Simulation summary

| Compound | Space group | System | Method | Remark | Result |
|---|---|---|---|---|---|
| wurtzite GaN | P63mc | As on N's site next to interstitial H, charge +1 | DFT-r2SCAN | such values missed their lab check, which had only other elements | initial-state Ga 2p core-level shift ΔE$_{B}$ with respect to the perfect crystal for the atom at 1.8 Å from the defect centre 1.53 eV; initial-state Ga 2p core-level shift ΔE$_{B}$ with respect to the perfect crystal for the atom at 2.2 Å from the defect centre 0.63 eV; initial-state Ga 2p core-level shift (CLS) in binding energy vs. pristine bulk, mean over 2 atoms 2.9 Å from the defect centre 0.51 eV; initial-state Ga 2p core-level shift (CLS) in binding energy vs. pristine bulk, mean over 2 atoms 3.1 Å from the defect centre 0.51 eV; initial-state Ga 2p core-level shift ΔE$_{B}$ with respect to the perfect crystal for the atom at 3.8 Å from the defect centre 0.58 eV; initial-state Ga 2p core-level shift ΔE$_{B}$ with respect to the perfect crystal for the atom at 4.2 Å from the defect centre 0.42 eV |
| beta-gallium(III) oxide | - | lead atom occupying a gallium lattice site, charge +1, on the Ga site with 6 O at 1.94 to 2.07 Å | DFT-r2SCAN | such values missed their lab check, which had only other elements | initial-state Ga 2p core-level shift (CLS) in binding energy vs. pristine bulk, mean over 2 atoms 3.1 Å from the defect centre 0.43 eV; initial-state Ga 2p core-level shift (CLS) in binding energy vs. pristine bulk, mean over 2 atoms 3.2 Å from the defect centre 0.44 eV; average initial-state Ga 2p core-level shift (CLS, binding-energy scale) from pristine bulk for 2 atoms in the shell 3.4 Å from the defect center, lower in value of the shell's 2 environments 0.39 eV; average initial-state Ga 2p core-level shift (CLS, binding-energy scale) from pristine bulk for 2 atoms in the shell 3.4 Å from the defect center, higher in value of the shell's 2 environments 0.46 eV |